Computed values

PBE+D3 predicts that a neutral vacancy on the O sublattice (site 2 of 3) in PbSn3O8 (Cmmm) (supercell size: 24 atoms, reference: pure elements) (remark: doubtful: it includes the strain energy of another functional's geometry) has an E_form of 2.27 eV. PET-MAD-S 1.6 (machine-learned potential) predicts that a neutral vacancy on the B sublattice in tungsten tetraboride (Immm) (W-rich limit, 40-atom supercell) has an E_form of 1.87 eV. r²SCAN predicts that a neutral vacancy on the Ir sublattice in antifluorite diiridium phosphide (P-rich limit, 24-atom supercell) has an E_form of 0.76 eV. MACE-MPA-0+D3(BJ) (machine-learned potential) predicts that a neutral vacancy on the Se sublattice (site 2 of 3) in Bi2Sb2Se3Te3 (Cm) (supercell size: 30 atoms, reference: pure elements) has an E_form of 2.04 eV. r²SCAN predicts that a neutral W vacancy in a sheet of WSSe (36-atom cell, from the pure elements) has an E_form of 5.98 eV. LDA gives a neutral Sb-on-P antisite in InGaPSb (P3m1) (under -2.4% of biaxial strain in the (0001) plane (on the ordered crystal's own axes), 36-atom cell, from the pure elements) (remark: doubtful: it includes the strain energy of another functional's geometry) an E_form of 0.25 eV. PET-MAD-S 1.6 (machine-learned potential) predicts that neutral Si on the Co site in FeSi-type cobalt monosilicide (Si-rich limit, 32-atom supercell) has an E_form of 2.68 eV. SevenNet-0 (machine-learned potential) predicts that a neutral vacancy on the O sublattice (site 1 of 3) in ditantalum pentoxide (Cmmm) (O-rich limit, 28-atom supercell) has an E_form of 5.11 eV. PBEsol gives a neutral Fe vacancy (site 1 of 3) in InFe3O6 (R3) (40-atom cell, from the pure elements) an E_form of 1.28 eV. PET-OMat-S (machine-learned potential) predicts that a neutral Bi vacancy in Ga2BiSe4 (P4/nnc) (28-atom cell, from the pure elements) (remark: doubtful) has an E_form of 1.81 eV. PBE+D3(BJ) predicts that neutral Sn on the Se site in Janus SnSSe (P3m1) (supercell size: 27 atoms, reference: pure elements) has an E_form of 1.51 eV. RPBE predicts that a neutral Li interstitial in YSc3InN5 (Cm) (30-atom cell, from the pure elements) (remark: doubtful: it includes the strain energy of another functional's geometry) has an E_form of 2.79 eV. PET-OMat-S (machine-learned potential) gives neutral Br on the C site in YCBr (C2/m) (supercell size: 24 atoms, reference: pure elements) (remark: doubtful: it includes the strain energy of another functional's geometry) an E_form of 2.96 eV. MACE-MPA-0 (machine-learned potential) gives a neutral vacancy on the Re sublattice (site 2 of 2) in WRe3B8 (Cm) (supercell size: 24 atoms, reference: pure elements) an E_form of 5.11 eV. r²SCAN gives a neutral Zn interstitial in CdZnO2 (Cm) (under +3% of biaxial strain in the (10-10) plane (on the ordered crystal's own axes), 36-atom cell, from the pure elements) an E_form of 0.57 eV. PBE predicts that a neutral vacancy on the Se sublattice (next to 2 Hf and 1 Ta) in a sheet of HfZrTaSe6 (supercell size: 27 atoms, reference: pure elements) (remark: doubtful: it includes the strain energy of another functional's geometry) has an E_form of 3.07 eV. PBE predicts that a neutral vacancy on the O sublattice in low cristobalite (silicon(IV) oxide) (Si-rich limit, 24-atom supercell) has an E_form of 0.85 eV. PBE predicts that a neutral Ge-on-Zr antisite (site 2 of 2) in Zr2GeSiO8 (I-4) (24-atom cell, from the pure elements) (remark: doubtful: it includes the strain energy of another functional's geometry) has an E_form of 8.12 eV. r²SCAN gives a neutral vacancy on the Mg sublattice (next to 3 Se and 1 Te) in Mg6S2Se3Te (P3m1) (supercell size: 48 atoms, reference: pure elements) an E_form of 4.92 eV. r²SCAN gives neutral Te on the Sb site (site 2 of 2) in GeSb2SeTe3 (R3m) (supercell size: 28 atoms, reference: pure elements) (remark: doubtful: it includes the strain energy of another functional's geometry) an E_form of 0.02 eV. PET-OMat-S (machine-learned potential) gives a neutral As interstitial in B3Al3P5As (Pmm2) (24-atom cell, from the pure elements) an E_form of 3.31 eV. PBE+D3 predicts that neutral In on the Ga site (site 2 of 3) in InGa3Te4 (P3m1) (supercell size: 32 atoms, reference: pure elements) (remark: doubtful: it includes the strain energy of another functional's geometry) has an E_form of 0.19 eV. PBE+D3(BJ) gives a neutral vacancy on the C sublattice (site 1 of 3) in SnSi4C5 (I-4m2) (supercell size: 50 atoms, reference: pure elements) (remark: doubtful: it includes the strain energy of another functional's geometry) an E_form of 4.56 eV. PBE+D3(BJ) predicts that a neutral vacancy on the As sublattice in NaBiAsBr (R3m) (supercell size: 28 atoms, reference: pure elements) has an E_form of 1.81 eV. PBEsol predicts that a neutral vacancy on the Sr sublattice in Ca3Sr (Pm-3m) (Sr-rich limit, 32-atom supercell) has an E_form of 1.28 eV. PBEsol gives a neutral Ca interstitial in SrCa6Pb (P4/mmm) (supercell size: 32 atoms, reference: pure elements) an E_form of 1.49 eV. PET-MAD-S 1.6 (machine-learned potential) gives a neutral S vacancy in a sheet of NbS2 (36-atom cell, Nb-rich) an E_form of -0.09 eV. MACE-MPA-0 (machine-learned potential) gives a neutral P vacancy in zinc-blende InP (F-43m) (32-atom cell, In-rich) an E_form of 1.44 eV. PBE+rVV10L gives a neutral vacancy on the Mg sublattice (site 2 of 2) in Mg3Zn5O8 (Amm2) (supercell size: 32 atoms, reference: pure elements) (remark: doubtful: it includes the strain energy of another functional's geometry) an E_form of 8.14 eV. LDA gives a neutral vacancy on the Sn sublattice (site 1 of 2) in Ag11CuSn4 (Fmm2) (supercell size: 32 atoms, reference: pure elements) (remark: doubtful: it includes the strain energy of another functional's geometry) an E_form of 1.96 eV. r²SCAN predicts that a neutral W-on-Ti antisite in TiWCu (P3m1) (27-atom cell, from the pure elements) has an E_form of -0.14 eV. PET-OMat-S (machine-learned potential) gives a neutral vacancy on the In sublattice (site 1 of 3) in In3AlN4 (R3m) (supercell size: 32 atoms, reference: pure elements) an E_form of 5.85 eV.